Computed values

Within DFT (r2SCAN), K2SrAsS4 [P1] is found to have an Eg (r2SCAN, no SOC) of 1.97 eV.

RaNiH6 [R-3m] was studied in DFT (r2SCAN), where its Eg (r2SCAN, no SOC) equals 2.85 eV.

Li3RhH4 [Cmcm] was studied in DFT (r2SCAN), where its Eg (r2SCAN, no SOC) equals 0.54 eV.

Within DFT (r2SCAN), KLiGeCl4 [P2_1/m] is found to have an Eg (r2SCAN, no SOC) of 3.60 eV.

Within DFT (r2SCAN), LaNbO3(TeO3) [P-1] is found to have an Eg (r2SCAN, no SOC) of 3.87 eV.

Na2YRhO4 [P2/m] was studied in DFT (r2SCAN), where its Eg (r2SCAN, no SOC) equals 1.47 eV.

Within DFT (r2SCAN), C12H12Cu2N8 [P2_1/c] is found to have an Eg (r2SCAN, no SOC) of 1.84 eV.

triclinic boric acid was studied in DFT (r2SCAN), where its Eg (r2SCAN, no SOC) equals 6.97 eV.

Within DFT (r2SCAN), C10H10O2S2 [P2_1] is found to have an Eg (r2SCAN, no SOC) of 3.54 eV.

Within DFT (r2SCAN), Ba2SrAl2Sb4 [C2/m] is found to have an Eg (r2SCAN, no SOC) of 0.07 eV.

RbTl2ClF2 [P2_1/m] was studied in DFT (r2SCAN), where its Eg (r2SCAN, no SOC) equals 3.42 eV.

Within DFT (r2SCAN), AcTeF [P-6m2] is found to have an Eg (r2SCAN, no SOC) of 1.46 eV.

Cs3Rb3Te2Se4 [P-62m] was studied in DFT (r2SCAN), where its Eg (r2SCAN, no SOC) equals 0.95 eV.

NaLiZn2Cl6 [C2/c] was studied in DFT (r2SCAN), where its Eg (r2SCAN, no SOC) equals 4.73 eV.

Sr2PbV2O8 [R3m] was studied in DFT (r2SCAN), where its Eg (r2SCAN, no SOC) equals 3.86 eV.

Rb3NaCe3Se8 [R-3m] was studied in DFT (r2SCAN), where its Eg (r2SCAN, no SOC) equals 0.83 eV.